{"formula": "InN", "sg": "P63mc", "case": "intrinsic I_1 fault on the (0001) plane, ε_zz = −3% (z ∥ plane normal), enthalpy at the corresponding fixed σ_zz", "xc": "PBEsol on r2SCAN geometries", "step in an electron's potential energy across the fault (going towards the cation face) [eV]": -0.118}
{"formula": "clean Si(001)-(2×1) under +1.5% biaxial strain", "case": "reaction PH3(g) → PH2* + H* (dissociative adsorption) at the two atoms of one dimer (bare Si and bare Si), in-plane supercell area 2.44 nm²", "xc": "RPBE//r2SCAN+rVV10", "remark": "not checked against measurements", "adsorption energy before reaction (negative if bound) [eV]": -0.73, "reaction energy (from the separated reactants to the product) [eV]": -1.80}
{"formula": "boron-doped wurtzite GaN (16.7% of cation sites)", "case": "zero external stress, random alloy modelled by one Ga40B8N48 SQS, no domain walls", "xc": "HSE06", "remark": "not checked against measurements", "piezoelectric constant e31 [C/m²]": -0.41, "piezoelectric constant e15 [C/m²]": -0.22, "piezoelectric constant e31,f of a clamped film [C/m²]": -0.45}
{"formula": "Ru(0001)-(2×2) with 0.25 ML of O in hcp sites", "case": "O atom (bonded to H and C; donating an H bond to O) of intact adsorbed HCOOH, adsorbed at a surface density of 0.99 × 10¹⁴ per cm²", "xc": "PBEsol ΔSCF on r2SCAN+rVV10 geometries", "remark": "not checked against measurements", "core-level O 1s binding-energy shift (relative to O bonded to H and C in gaseous HCOOH, after adding the adsorbate-free surface's work function) [eV]": -2.28}
{"formula": "amorphous InGaZnO4 generated with a cooling rate of 3 K/ps", "case": "In atom (neighbours O at 2.15, 2.25, 2.26, 2.39 and 2.45 Å; nearest metal Ga at 3.10 Å; 1.84 Å from the defect) with the most spin in its sphere at an O vacancy (charge +1; the missing O was bonded to 3 In; nearest metals In at 1.8 Å, In at 2.3 Å, In at 2.4 Å, Ga at 2.9 Å and Ga at 3.5 Å)", "xc": "HSE06 on r2SCAN geometries", "remark": "a learned potential made the glass; it may ionize in a larger cell; this form is never the stable one in HSE06", "net s spin on the atom (in its PAW sphere) [electrons]": 0.164, "net p spin on the atom (in its PAW sphere) [electrons]": 0.051, "net d spin on the atom (in its PAW sphere) [electrons]": 0.005}
{"formula": "the reaction MeCpH* → (MeCp)* + H* on Rh(111)", "case": "MeCpH: 1-methylcyclopentadiene", "xc": "optB88-vdW//rev-vdW-DF2", "remark": "the same calculation in rev-vdW-DF2 missed its lab check", "activation barrier from the adsorbed reactant [eV]": 0.42, "energy of the transition state relative to the gas-phase reactant [eV]": -1.87}
{"formula": "α-cristobalite SiO2(101) with 4.9 single silanols per nm²", "case": "etch step (*O)3Si(CH3) + F(g) → (*O)3Si(CH2•) + HF(g) (F• taking H), 1.63 nm² cell", "xc": "RPBE//r2SCAN+rVV10", "remark": "not checked against measurements", "reaction energy (from the separated reactants to the separated products) [eV]": -1.49, "reaction energy (from the separated reactants to the adsorbed products, before desorption) [eV]": -1.78, "desorption energy of the gaseous product [eV]": 0.30}
{"formula": "cubic BAs", "sg": "F-43m", "case": "Cr_{B} center, defect conc. 1E20/cm³, zero charge, 3 unpaired e⁻", "xc": "PBEsol (partly with r2SCAN force constants) + T-matrix and Boltzmann transport", "remark": "the same calculation in r2SCAN missed its lab check; leaves out scattering by the defect's spin or reorientation; from a small supercell, whose images affect the defect strongly; rough, as an atom is too loosely held to be harmonic", "mean phonon-defect scattering rate from the force-constant change alone (1.5 THz) [ns⁻¹]": 100, "mean phonon-defect scattering rate from the force-constant change alone (2 THz) [ns⁻¹]": 49, "mean phonon-defect scattering rate from the force-constant change alone (3 THz) [ns⁻¹]": 51, "mean phonon-defect scattering rate from the force-constant change alone (4 THz) [ns⁻¹]": 150, "mean phonon-defect scattering rate from the force-constant change alone (6 THz) [ns⁻¹]": 78, "mean phonon-defect scattering rate from the force-constant change alone (8 THz) [ns⁻¹]": 66}